Formula & Space group & Case & Theory & Remark & Result \\
\hline
Sc6GeTe5 & C2/m & - & DFT-HSE06 & - & calculated Eg 0.00 eV \\
Cr2B9P13 & P3m1 & - & DFT-r2SCAN & - & calculated Eg 0.56 eV \\
zinc indium selenide & Fd-3m & - & DFT-r2SCAN & - & hydrogenic donor ionization energy ED 4.6 meV; effective Bohr radius of a hydrogenic donor 104.2 Å; static permittivity εs in the screened Coulomb potential of a point charge 15.1 \\
SiHSeF & Pm & (010) surface & r2SCAN+rVV10 & - & surface formation energy 0.28 J/m² \\
CsTa8Si8N20 & P-6m2 & - & DFT-r2SCAN & - & incompressibility 106 GPa \\
(112) Ag3SnGe4P6 surface & I-42m & - & DFT-r2SCAN & may be polar & surface formation energy 0.80 J/m² \\
Al5C3N & P63mc & - & DFT-r2SCAN & - & magnetic moment per atom 0.00 μB per atom \\
Mn4NiBi4 & P4/mcc & - & r2SCAN, with faces that a learned potential relaxed and DFT didn't & - & 5 nm particle formation energy from slabs optimized with a machine learning potential rather than DFT 0.074 eV/atom \\